Compound; Space group; System; Method; Result
W2Se3Te; P21/m; sheet, 2 layers; PBE+D3(BJ); "mean NN distance 2.565 Å; thickness between the outermost atoms 10.14 Å; average spacing between neighboring layers 6.429 Å"
Hf2RuNi; P4/mmm; (110) surface, 4.5 Å film; GGA-PBEsol; "mean NN distance 2.538 Å; geometric slab thickness excluding atomic radii 2.253 Å; minimum interatomic distance 2.517 Å"
InGaAl2P4 (010); Cm, No. 8; 6.0 Å slab; GGA-PBE; "mean NN distance 2.379 Å; geometric slab thickness excluding atomic radii 4.574 Å; minimum interatomic distance 2.327 Å"
Bi2Sb2SeTe5 (010); Cm, No. 8; 8.6 Å slab; GGA-PBEsol; "mean NN distance 2.799 Å; geometric slab thickness excluding atomic radii 8.139 Å; minimum interatomic distance 2.566 Å"
HfTi2N2O (110); I4mm, No. 107; 6.5 Å slab; GGA-PBEsol; "mean NN distance 2.068 Å; geometric slab thickness excluding atomic radii 4.583 Å; minimum interatomic distance 1.960 Å"
omega-Zr (0001); -; 14.5 Å slab; r2SCAN meta-GGA; "mean NN distance 2.988 Å; geometric slab thickness excluding atomic radii 12.28 Å; minimum interatomic distance 2.909 Å"
CsCl-type FeAl (110); -; 10.2 Å slab; GGA-PBE; "mean NN distance 2.481 Å; geometric slab thickness excluding atomic radii 8.739 Å; minimum interatomic distance 2.416 Å"
delta-GaSe; P63mc, No. 186; freestanding sheet, 1L nanosheet; PBE+D3(BJ); "mean NN distance 2.469 Å; thickness between the outermost atoms 4.834 Å; lattice parameter along the a axis 3.777 Å"
ordered Mg0.5Zn0.5Cl2; C2/m, No. 12; freestanding sheet, 2 layers thick; PBE+D3(BJ); "mean NN distance 2.480 Å; thickness between the outermost atoms 8.668 Å; average spacing between neighboring layers 5.893 Å"
beta-CuCl (10-10); -; 13.3 Å slab; GGA-PBE; "mean NN distance 2.285 Å; geometric slab thickness excluding atomic radii 11.26 Å; minimum interatomic distance 2.260 Å"
LaAuAl3 (100); I4mm, No. 107; 4.4 Å slab; GGA-PBEsol; "mean NN distance 2.702 Å; geometric slab thickness excluding atomic radii 2.356 Å; minimum interatomic distance 2.566 Å"
HfNbCN (110); P4/mmm, No. 123; 11.2 Å slab; GGA-PBE; "mean NN distance 2.194 Å; geometric slab thickness excluding atomic radii 9.274 Å; minimum interatomic distance 2.093 Å"
rock salt GaN (001); -; 6.3 Å slab; GGA-PBEsol; "mean NN distance 2.089 Å; geometric slab thickness excluding atomic radii 4.234 Å; minimum interatomic distance 2.066 Å"
Fe5Co2; C2/m; (110) surface, 7.7 Å film; GGA-PBEsol; "mean NN distance 2.366 Å; geometric slab thickness excluding atomic radii 6.970 Å; minimum interatomic distance 2.333 Å"
SnPtS2Se2; Pm, No. 6; freestanding sheet, 2 layers thick; PBE+D3(BJ); "mean NN distance 2.480 Å; thickness between the outermost atoms 8.316 Å; average spacing between neighboring layers 5.391 Å"
Ga2TeSe; -; sheet; GGA-PBE; "mean NN distance 2.529 Å; thickness between the outermost atoms 5.399 Å; lattice parameter along the a axis 3.987 Å; unit-cell parameter b 23.14 Å; mean Te–neighbor distance (3 nearest neighbors) 2.689 Å; mean Se–neighbor distance (3 nearest neighbors) 2.526 Å"
WSiC2 (11-20); R3m, No. 160; 9.3 Å slab; GGA-PBE; "mean NN distance 1.905 Å; geometric slab thickness excluding atomic radii 8.073 Å; minimum interatomic distance 1.806 Å"
RbC2N3; -; thin (100)-oriented layer, thickness ≈ 9 Å, P substituted for the outermost N; GGA-PBEsol; "mean NN distance 1.561 Å; thickness between the outermost atoms 8.649 Å; nearest-neighbor distance between a substituted site and the rest of the film 1.584 Å"
In; -; (001) film, about 7 Å thick, with Ag for the outermost In; GGA-PBE; "mean NN distance 2.904 Å; thickness between the outermost atoms 3.318 Å; nearest-neighbor distance between a substituted site and the rest of the film 2.904 Å"
FeSbO4 (110); I41md, No. 109; 7.1 Å slab; GGA-PBE; "mean NN distance 1.915 Å; geometric slab thickness excluding atomic radii 6.541 Å; minimum interatomic distance 1.835 Å"
RuIr2Si6 (100); I4/mmm, No. 139; 7.9 Å slab; GGA-PBEsol; "mean NN distance 2.398 Å; geometric slab thickness excluding atomic radii 6.300 Å; minimum interatomic distance 2.369 Å"
Mg2ZnO3; P-3m1; (10-10) surface, 7.7 Å film; DFT-LDA; "mean NN distance 1.941 Å; geometric slab thickness excluding atomic radii 6.768 Å; minimum interatomic distance 1.863 Å"
MoPBr; R3m; sheet, 4 layers; PBE+D3(BJ); "mean NN distance 2.490 Å; thickness between the outermost atoms 21.65 Å; average spacing between neighboring layers 6.078 Å"
Ce2NAs (11-20); R-3m, No. 166; 5.6 Å slab; GGA-PBEsol; "mean NN distance 2.508 Å; geometric slab thickness excluding atomic radii 4.360 Å; minimum interatomic distance 2.338 Å"